When the reaction O-H* + Ti(OMe)4 → O-Ti(OMe)3* + MeOH (first ligand exchange) on low-cristobalite SiO2(101) carrying 4.9 single (Q³) SiOH groups per 100 Å² (1.63 nm² cell) is calculated with r2SCAN+rVV10 (remark: not checked against measurements), the adsorption energy E_ads of the reactant (negative = exothermic) is -1.17 eV, the overall reaction energy ΔE (isolated reactants → isolated products) is -0.75 eV, the energy of the separated products relative to the separated reactants for the best site identified is -0.91 eV, the energy of the adsorbed products relative to the separated reactants, prior to desorption is -1.64 eV and the energy cost of releasing the product molecule from the surface into the gas phase is 0.89 eV.